Formula; Space group; System; Method; Remark; Quadrupole coupling eQVzz/h of ¹¹⁵In [MHz]
bixbyite In2O3; Ia-3, No. 206; magnesium on the indium site complexed with nitrogen on the oxygen site (MgIn–NO), charge +1, spin 1/2, on the In site with 6 O at a mean 2.19 Å, about C1 symmetry, nucleus: In with 5 O at 2.12 to 2.24 Å and 1 N at 2.29 Å, 2.29 Å from the atom with the most spin; DD-PBE0 on HSE06 geometries; the sign means little, as η is near 1; 110